| Compound | Symmetry | Method | Remark | Result | experiment |
|---|---|---|---|---|---|
| tetragonal FeAl₂O₄ | No. 141 | HSE06 | - | ε∞ 3.33; n 1.83; double refraction 0.045; optical reflectivity at photon energies below Eg 0.085; electronic dipole polarizability 7.07 Å³ per formula unit | FeAl2O4 (hercynite, Fd-3m): refractive index = 1.835 (at 589 nm) |
| orthorhombic Hf(CN₂)₂ | No. 60 | HSE06 | - | ε∞ 3.86; n 1.96; double refraction 0.545; optical reflectivity at photon energies below Eg 0.106; electronic dipole polarizability 13.2 Å³ per formula unit | - |
| tetragonal PtScTaO₆ | No. 102 | HSE06 | - | ε∞ 5.38; n 2.32; double refraction 0.164; optical reflectivity at photon energies below Eg 0.158; electronic dipole polarizability 14.8 Å³ per formula unit | - |
| monoclinic In₂GaAlS₆ | No. 15 | r2SCAN | - | ε∞ 5.71; ionic contribution to the dielectric constant 5.46; n 2.39; double refraction 0.063; optical reflectivity at photon energies below Eg 0.168; electronic dipole polarizability 33.7 Å³ per formula unit | - |
| orthorhombic Ca₂Ta₂O₇ | No. 63 | r2SCAN | has imaginary modes | ε∞ 4.16; n 2.04; double refraction 0.065; optical reflectivity at photon energies below Eg 0.117; electronic dipole polarizability 18.0 Å³ per formula unit; highest polar LO phonon frequency 913 cm-1 | - |
| hexagonal YScO₃ | No. 185 | HSE06 | - | ε∞ 3.72; n 1.93; double refraction 0.047; optical reflectivity at photon energies below Eg 0.101; electronic dipole polarizability 7.59 Å³ per formula unit | - |
| triclinic Sr₂Ru₇O₁₈ | No. 2 | HSE06 | - | ε∞ 9.71; n 3.12; double refraction 0.143; optical reflectivity at photon energies below Eg 0.264; electronic dipole polarizability 56.1 Å³ per formula unit | - |
| InAlN2 | Pmc21 | r2SCAN | - | ε∞ 5.50; ionic contribution to the dielectric constant 4.62; n 2.35; double refraction 0.058; optical reflectivity at photon energies below Eg 0.162; electronic dipole polarizability 7.31 Å³ per formula unit | - |